DFT results

- monoclinic Be2ZnSe3 (Cc): r²SCAN lattice parameter along the a axis 6.519 Å, lattice parameter b 11.33 Å, c lattice constant 6.508 Å
- Rb4IrO4 (I4/m), (100) surface, 12.2 Å film: r²SCAN (remark: not the ground state) magnetic moment per atom 0.33 Bohr magnetons per atom
- rhombohedral Fe2Ir3 (R-3m), (10-11) face, 4.6 Å film: r²SCAN vacuum work function 4.93 eV
- orthorhombic CdZn2STe2 (C222), neutral Zn vacancy (VZn), 24-atom cell: PBEsol mean density of states in a window of roughly ±0.4 eV centred on EF 0.366 states/eV per atom
- monoclinic Zn3Mo2O9 (P2_1/m), substitutional As impurity at the O site (AsO) (site 7 of 7), 1 in 18: PBEsol theoretical occupied-unoccupied gap 0.483 eV
- tetragonal CaRhSi (P4/nmm), (101) face, 14.0 Å film: HSE06 mean density of states in a window of roughly ±0.2 eV centred on EF 0.421 states/eV per atom
- orthorhombic La3NiSi3 (Imm2), (010) face, 8.7 Å film: PBEsol surface energy σ 1.39 J m-2
- Ru2PtNiAl4 (P4/mmm): r2SCAN+rVV10 formation enthalpy -0.85 eV per atom
- W2Ti3V3Si8 (Pmm2), Mn substituting for W (next to 6 Si, 2 Ti and 4 W), 1 in 4: HSE03 (remark: doubtful: it relaxed to a cell whose proportions differ from the given one's by over 8%) mean density of states in a window of roughly ±0.4 eV centred on EF 0.451 states/eV per atom
- trigonal Fe6SiGe2 (P31m), neutral Fe vacancy (VFe) (4-fold site), 27-atom cell: r²SCAN maximum change in position of a host atom 0.234 Å
- TaTiVSnS8 (P2/m): HSE06+D3(BJ) magnetic moment per atom 0.17 Bohr magnetons per atom
- tetragonal MoFe4 (I4/m), (110) face, 18.0 Å film: PBEsol magnetic moment per atom 1.70 Bohr magnetons per atom
- monoclinic Rb6Li2Ag4BiSb3 (Cm): r²SCAN volume per atom 35.4 Å^3/atom
- tetragonal ScHf2Al9 (P4/mmm), substitutional Pb impurity at the Al site (PbAl) (site 4 of 4), 1 in 36: rev-vdW-DF2 (remark: doubtful: it includes the strain energy of another functional's geometry) substitutional energy 1.95 eV
- monoclinic Be2Zn3SSe4 (Cm): PBEsol lowest Γ-point phonon frequency excluding acoustic modes (imaginary reported as negative) 63.44 1/cm
- monoclinic AgGaSe2O8 (C2/m), neutral Ag-on-Ga antisite defect (AgGa), 48-atom cell, from the pure elements: r²SCAN energy of formation 5.65 eV
- Ti4Ga5Sn (P4/m), (110) surface, 13.4 Å film: HSE06 mean density of states in a window of roughly ±0.2 eV centred on EF 0.476 states/eV per atom
- PtPd2Te6 (R-3): optPBE-vdW mean density of states in a window of roughly ±0.2 eV centred on EF 0.488 states/eV per atom
- trigonal RuRhCoAl (P3m1): r²SCAN lattice parameter along the a axis 2.744 Å, c lattice constant 8.098 Å, density ρ 9.117 g/cm³, average distance from each atom to its closest neighbor 2.542 Å, minimum distance between any two atoms 2.535 Å
- tetragonal Mn4Fe2Pt2PdNi (I4mm): N12 (remark: doubtful: it includes the strain energy of another functional's geometry) formation enthalpy -0.03 eV per atom
- monoclinic La4CSe3 (P2/c), (110) face, 10.7 Å film: r²SCAN average distance from each atom to its closest neighbor 2.751 Å, separation of the film's two opposite outermost atomic planes 9.715 Å, minimum distance between any two atoms 2.519 Å
- orthorhombic Ti2NbAl3 (Cmmm): HSE06 theoretical band gap Eg 0.00 eV
- orthorhombic ordered In0.5Al0.5P0.5As0.5 (Pmm2), neutral Al vacancy (VAl) (next to 4 As), 32-atom cell: B1WC (remark: doubtful: the moment doesn't fit the electron count, so bands are partly filled on this k-mesh) theoretical largest eigenvalue gap in the neighborhood of the Fermi level 0.868 eV, theoretical occupied-unoccupied gap 0.000 eV, total magnetization of the cell 1.71 μ_B, maximum site-projected spin moment 0.288 μ_B
- tetragonal Cs2RuCl5Br (I4mm), neutral Ru vacancy (VRu), 36-atom cell: HSE06 total magnetization of the cell 6 μ_B, maximum site-projected spin moment 1.650 μ_B